compound, space group, system, method, CQ(¹¹⁵In) [MHz], asymmetry parameter η, Voronoi spin population of the atom [electrons], site-projected net spin of s character (PAW sphere) [electrons], p-orbital spin population in the atom's PAW sphere [electrons]
bixbyite indium oxide, Ia3̄, "defect pair of molybdenum on the indium site and fluorine in an interstitial position (Mo_In–Fᵢ), charge +1, spin 1/2, on the In site with 6 O at a mean 2.19 Å, about C1 symmetry, nucleus: In with 6 O at 2.16 to 2.25 Å, 3.42 Å from the atom with the most spin", HSE06, 172, 0.25, 0.006, 0.005, 0.002